Simulation summary

* Ba2SrRuSe6 in I4/m: r²SCAN net magnetic moment μ 0.13 μ_B/atom
* YMnTiSn2 in I-4m2: mBEEF (remark: doubtful) net magnetic moment μ 0.30 μ_B/atom
* GdNiBi2 in P4/nmm: PBEsol+SOC net magnetic moment μ 1.73 μ_B/atom
* TiV2NbO8 in P2/m, at 2.5 GPa: HSE net magnetic moment μ 0.25 μ_B/atom
* VPd3 in P6_3/mmc: r²SCAN net magnetic moment μ 0.32 μ_B/atom
* Mn2GeCl6 in C2/m, spins up-down-up-down: OFR2 net magnetic moment μ 0.00 μ_B/atom
* MnRh2Se4 in C2/m, on the lattice of CoRh2Se4: GGA-PBEsol net magnetic moment μ 0.36 μ_B/atom
* Co5Al in P-62m, at 8 GPa: LDA net magnetic moment μ 0.98 μ_B/atom
* HfZrCo2Pt2Zn2 in P-4m2: GGA-PBEsol net magnetic moment μ 0.24 μ_B/atom
* CoInAlSe4 in I-4: vdW-DF-cx+U net magnetic moment μ 0.43 μ_B/atom
* Mg3MnO4 in Cmmm: mTASK net magnetic moment μ 0.00 μ_B/atom
* CeCu2Al3 in P6/mmm: LDA net magnetic moment μ 0.06 μ_B/atom